With PBE, we obtain for a carbon dopant on a nitrogen site (CN) (next to 2 Nb and 4 Ta) in TaNbN₂ (No. 25) (substitution level 1/16) (remark: doubtful) a DOS near EF (about ±0.4 eV) of 0.170 states/eV per atom.

With PBE+D3, we obtain for InGaAsSb (No. 156) a DOS near EF (about ±0.2 eV) of 0.106 states/eV per atom.

With r2SCAN, we obtain for an aluminum dopant on a tin site (AlSn) in Sn₂GeSiO₈ (No. 65) (substitution level 1/4) a calculated widest DOS gap near the Fermi level EF of 2.842 eV and a calculated highest occupied to lowest unoccupied eigenvalue gap of 0.000 eV.

Calculations on a (110)-oriented TiCo₂Al surface (No. 123) (4.1 Å thick) with PBEsol yield an electron work function of 4.6 eV.

Calculations on Cd₈Zn₄Se₅S₃Te₄ (No. 1) with PBEsol yield a mass density of 5.532 g/cm3, a nearest-neighbor distance averaged over all atoms of 2.516 Å, a cell parameter a of 8.099 Å, a cell length b of 8.502 Å, a unit-cell edge length c of 10.99 Å and a mean separation ⟨d⟩ between selenium and its 4 closest neighbors of 2.575 Å.

With optB88-vdW, we obtain for 6H-ZnS a calculated widest DOS gap near the Fermi level EF of 2.320 eV and a calculated highest occupied to lowest unoccupied eigenvalue gap of 2.320 eV. As measured, it has a band gap of 3.84 eV (6H).

With PBEsol, we obtain for a neutral vacancy on the iridium sublattice (VIr) (site 2 of 2) in RuIr₃O₈ (No. 65) (24-atom cell, chemical potentials of the pure elements) (remark: doubtful: it includes the strain energy of another functional's geometry) a formation enthalpy of 2.9 eV.

Calculations on Ba₄SO₃ (No. 221) with LDA yield a calculated electronic band gap of 1.8 eV.